Formula & Space group & Case & Theory & Result \\
\hline
YNb2Al4 & I4/mmm & neutral Al-on-Nb antisite, 28-atom cell, from the pure elements & r2SCAN & defect formation energy 0.61 eV \\
Ni1 Si3 Y2 & No. 191 & - & r2SCAN & lattice constant a 7.912 Å; lattice constant c 4.083 Å \\